When a Ga atom (bonded to 5 O; 3.35 Å from the defect) at interstitial H (charge +1; as a hydroxyl; nearest metals Zn at 2.5 Å, In at 2.7 Å, Zn at 2.7 Å, In at 2.8 Å and Ga at 3.1 Å) in In-Ga-Zn oxide (amorphous, 2:3:1 metal atomic ratio) is calculated with r2SCAN (remark: not checked against measurements; a learned potential made the glass; includes a lasting rearrangement of the glass; without the cell's charged background, about 0.2 eV higher per unit of positive charge; with the core hole its sign may differ), the initial-state chemical shift of the Ga 1s binding energy from its mean in the defect-free film is 0.14 eV and the change in the atom's initial-state Ga 1s binding energy on introducing the defect is 0.02 eV.
When pyridine/Re(0001), clean surface (molecularly adsorbed at 0.95 per nm²) is calculated with r2SCAN+rVV10 (remark: this method missed its lab check), the adsorption energy (negative if bound) is -2.64 eV.
We ran PBEsol at r2SCAN's lattice on a complex of a H interstitial and a H interstitial (H_i–H_i) in 3C-silicon carbide (3C polytype, charge 0, Cs symmetry, local vibrational mode: the 2nd highest of 5, mainly a stretch of Si-H) and found that its harmonic vibrational wavenumber is 2127 cm⁻¹.
We ran r2SCAN molecular dynamics on the recoil ejection of MoCl2 from the surface of initially bare Mo(110), then modified (added Cl: 4.8 per nm²) (kick along the outward normal to the group MoCl2 as a whole with ligands that it shared with its neighbours, which has 10 Mo-Mo and 4 Cl-Mo bonds to the surface and whose Mo lies 1.82 Å below the highest atom, 0.84 nm² cell at 0 K, one trajectory after a recoil of 9.885 eV) and found that its restoring force on MoCl2 at 197.96 fs is 0.64 eV/Å and its restoring force on MoCl2 at 264.94 fs is 0.23 eV/Å.
We ran optB88-vdW//rev-vdW-DF2 on WCl6(g) + 3/2 CH3OH(g) → W(s) + 3/2 CO(g) + 6 HCl(g) (remark: this method missed its lab check, putting depositions too far uphill) and found that its electronic energy change of the reaction, ΔE is 3.90 eV, its ΔG_rxn (200 °C, each gas at 1 bar) is -0.10 eV, its ΔG_rxn (300 °C, each gas at 1 bar) is -0.80 eV and its ΔG_rxn (400 °C, each gas at 1 bar) is -1.50 eV.
When a single Pd atom adsorbed at the B step edge (triangular microfacet) of Au(111) is calculated with transition-state theory on r2SCAN+rVV10 (remark: this method missed its lab check on barriers; the prefactor is assumed, and may be tenfold off), the frequency per pathway of exchange descent at the step edge at 25 °C is 1.3e+08 s⁻¹, the frequency per pathway of exchange descent at the step edge at 100 °C is 9.3e+08 s⁻¹, the frequency per pathway of exchange descent at the step edge at 250 °C is 8.7e+09 s⁻¹ and the frequency per pathway of exchange descent at the step edge at 400 °C is 3e+10 s⁻¹.
When the 24 Zn atoms in amorphous In-Zn oxide (In:Zn = 2:1) (defect-free, quenched sample 7) is calculated with HSE06 on r2SCAN geometries (remark: such values missed their lab check; a learned potential made the glass), the average magnitude of the ⁶⁷Zn quadrupole coupling constant C_Q over all Zn atoms is 20.4 MHz, the mean absolute ⁶⁷Zn quadrupolar coupling constant C_Q over the 15 sites coordinated by 4 O atoms is 22.5 MHz and the mean absolute ⁶⁷Zn quadrupolar coupling constant C_Q over the 9 sites coordinated by 5 O atoms is 17.0 MHz.
We ran r2SCAN+rVV10 on W(NtBu)2(NMe2)2 adsorbed on α-cristobalite SiO2(101) with 4.9 F per nm² (molecularly adsorbed at 0.61 per nm²) (remark: not checked against measurements) and found that its adsorption energy (negative if bound) is -0.69 eV.